{"compound": "atomic O adsorbed on Mo(321) precovered with 1.2 ethylbenzene per nm²", "system": "1.67 nm² cell, PhEt: ethylbenzene", "method": "r2SCAN+rVV10//rev-vdW-DF2", "remark": "the same calculation in rev-vdW-DF2 missed its lab check on clean surfaces; the clean surface's cell may differ in width", "change in adsorbate binding energy from the clean surface (positive = weakened, negative = strengthened) [eV]": -0.06}
{"compound": "m-hafnia", "system": "lutetium-fluorine pair (Lu(Hf)–F(O)), charge +1, spin 1/2, on the O site with 3 Hf at a mean 2.08 Å, about C1 symmetry, nucleus: O with 3 Hf at 2.06 to 2.17 Å, 2.52 Å from the atom with the most spin", "method": "HSE06", "¹⁷O principal hyperfine coupling constant (smallest in magnitude) [MHz]": 0.06, "oxygen-17 hyperfine interaction tensor eigenvalue with the middle absolute value [MHz]": 0.15, "largest-magnitude principal value of the ¹⁷O hyperfine tensor [MHz]": -83.0, "core correction A_1c to the ¹⁷O Fermi-contact hyperfine coupling [MHz]": 23.6}
{"compound": "oxygen vacancy in 1:1:1 amorphous In-Ga-Sn oxide (In:Ga:Sn cation ratio)", "method": "HSE06", "remark": "a learned potential made the glass; not checked against measurements", "σ over sites of the lowest single-hop barrier for vacancy migration, charge +2 [eV]": 0.39}
{"compound": "reaction Ni(CH2CHCH2)(Cp)* → Ni(CH2CHCH2)* + (Cp)* on Si-terminated NiSi2(111) precovered with 2.6 N(CH3)2 per nm²", "system": "1.15 nm² cell", "method": "harmonic transition-state theory on r2SCAN+rVV10//rev-vdW-DF2", "remark": "the same calculation in rev-vdW-DF2 missed its lab check on clean surfaces' barriers; may be too fast, as any rise to the separated fragments isn't counted", "lg(k_fwd/s⁻¹) at 200 °C": 6.3, "lg(k_fwd/s⁻¹) at 300 °C": 7.5, "lg(k_fwd/s⁻¹) at 400 °C": 8.4, "log10 γ (reaction probability per gas-phase collision with the surface, no blocking by the layer, 300 °C)": 0.0}